Calculated properties

Compound, Symmetry, System, Method, Result
Mn₄AuGeC₂, P6̄m2, -, DFT-r2SCAN, PDOS(E_F) of manganese 3d orbitals per eV per atom of Mn 0.66; PDOS(E_F) of gold 5d orbitals per eV per atom of Au 0.049; PDOS(E_F) of germanium 4s orbitals per eV per atom of Ge 0.036; PDOS(E_F) of germanium 4p orbitals per eV per atom of Ge 0.18; PDOS(E_F) of carbon 2p orbitals per eV per atom of C 0.13
La₂AgAu₄Al₃, P4̄m2, -, DFT-r2SCAN, C11 125 GPa; C12 73.4 GPa; C13 90.2 GPa; C33 128 GPa; C44 25.1 GPa; C66 13.6 GPa
SrMg₄Ir₂, P4₂/mnm, 193Ir Mössbauer spectrum, DFT-r2SCAN, Ir isomer shift δ (vs. Ir metal) 1.30 mm/s
LaAuGa2, Cmcm, -, DFT-r2SCAN, mean atoms-in-molecules (AIM) basin volume for La 23.1 Å3; mean atoms-in-molecules (AIM) basin volume for Au 25.9 Å3; mean atoms-in-molecules (AIM) basin volume for Ga 19.6 Å3
LiGdPt₄, F4̄3m, -, DFT-r2SCAN, interband ε_2 at 0.5 eV 52; interband ε_2 at 0.75 eV 40; interband ε_2 at 1 eV 36; interband ε_2 at 1.25 eV 38; interband ε_2 at 1.5 eV 32; interband ε_2 at 2 eV 22
La₃Ta₂N₆, I4/mmm, -, DFT-r2SCAN, absorption cross section per unit volume of a small sphere in water from 400 to 700 nm 4.9 μm²/μm³; absorption cross section per unit volume of a small sphere in water from 700 to 1350 nm 9.4 μm²/μm³
PdPt₂Au₈, C2/m, -, DFT-r2SCAN, Bader partial charge averaged over Pd sites 0.09 e; Bader partial charge averaged over Pt sites -0.08 e; Bader partial charge averaged over Au sites 0.01 e
ThH₂I₂, R3̄m, -, r2SCAN+SOC, valence-band spin-splitting energy 0.00 meV; valence-band linear Rashba/Dresselhaus spin-splitting coefficient 0.00 eV Å; spin splitting Δ_CB 0.00 meV; conduction-band spin-splitting coefficient α 0.00 eV Å